crystal & space group & case & theory & remark & result \\
\hline
Mo$_{4}$W$_{5}$ & I4/mmm, No. 139 & -1% biaxial strain in the (100) plane & EAM (force field) & - & volume 16 Å³ per atom \\
ordered AlTeBr$_{0.5}$I$_{0.5}$ & Cm, No. 8 & - & HSE06+D3 & without LO-TO splitting & top optical phonon 445 cm⁻¹ \\
ordered Ga$_{0.75}$Al$_{0.25}$P & P-43m, No. 215 & - & GFN1-xTB (tight binding) & - & volume 22 Å³ per atom \\
GaAl4BAs6 & Cm & on the lattice of GaAl4BP6 & PBEsol & doubtful & static permittivity 12 \\